{"formula": "Ga2O3", "sg": "C2/m", "case": "cleavage fracture on (010) planes, β-gallia structure, lattice lengths ordered b < c < a, monoclinic angle β = 104°, cut between atomic planes spaced 1.52 Å, both surfaces exposing Ga and O", "xc": "DFT-r2SCAN", "rigid separation energy (at a rigid opening of 0.15 Å) [J/m²]": 0.200, "rigid separation energy (at a rigid opening of 0.3 Å) [J/m²]": 0.665, "rigid separation energy (at a rigid opening of 0.45 Å) [J/m²]": 1.237, "rigid separation energy (at a rigid opening of 0.6 Å) [J/m²]": 1.820, "rigid separation energy (at a rigid opening of 0.8 Å) [J/m²]": 2.530, "rigid separation energy (at a rigid opening of 1.05 Å) [J/m²]": 3.249}
{"formula": "InP", "sg": "P63mc", "case": "cleavage fracture on (10-10) planes, wurtzite phase, interplanar distance 2.41 Å at the cut, each surface terminated by In and P", "xc": "DFT-r2SCAN", "rigid separation energy (at a rigid opening of 1.4 Å) [J/m²]": 1.492, "rigid separation energy (at a rigid opening of 1.9 Å) [J/m²]": 1.760, "rigid separation energy (at a rigid opening of 2.6 Å) [J/m²]": 1.924, "rigid separation energy (at a rigid opening of 3.6 Å) [J/m²]": 1.992, "rigid separation energy (rigidly separated, far apart) [J/m²]": 2.019}
{"formula": "BAs", "sg": "F-43m", "case": "cleavage fracture on (111) planes, cleaved between atomic layers 2.07 Å apart, one surface B-terminated and the other As-terminated", "xc": "DFT-r2SCAN", "remark": "may depend on the slab's thickness", "rigid separation energy (rigidly separated, far apart) [J/m²]": 4.452}
{"formula": "Mo", "sg": "Im-3m", "case": "cleavage along a (100) plane doped with Re at Mo sites, rhenium sheet concentration 2.52/nm², equivalent to 1 in every 4 primitive planar cells, neutral supercell, split at an interlayer distance of 1.58 Å", "xc": "DFT-r2SCAN", "remark": "r2SCAN probably overstates the clean faces' magnetism", "rigid separation energy (rigidly separated, far apart) [J/m²]": 7.677}